Calculated properties

According to DD-r²SCAN, the hydrogen–zinc complex (H_i–Zn_In) in bixbyite In2O3 (on the In site with 6 O neighbours at a mean 2.19 Å, net spin 1 μB at charge +1 and 0 μB at charge 0, in a metastable form at charge 0) (remark: the host also self-traps holes; such values missed their lab check) has a vertical emission energy for radiative hole capture at charge state 0 of 0.20 eV and a vertical hole photoionization energy of the defect in charge state +1 of 2.34 eV.